compound & space group & system & functional & result \\
\hline
lutetium indium fluoride LuInF6 & R-3, No. 148 & - & r2SCAN meta-GGA & bulk elastic modulus 8 GPa \\
lanthanum silver tantalum oxide LaAgTa2O7 & P4122, No. 91 & (100)-oriented surface & r2SCAN meta-GGA & γ_surf 1.23 J/m^2 \\